First-principles data

hexagonal cobalt [No. 194], triangular Co_10 adatom clusters on the (0001) surface, unreconstructed, one layer high on the crystal's own sites, 6×6 cell, one bounded by A steps (square microfacets) and one by B steps (triangular microfacets) by RPBE on rescaled PBEsol geometries (remark: not checked against measurements; includes the corners and the periodic images) → excess energy of the island bounded by A steps over that bounded by B steps 451 meV, [E(A-step island) − E(B-step island)]/(perimeter in atomic spacings) 33.6 meV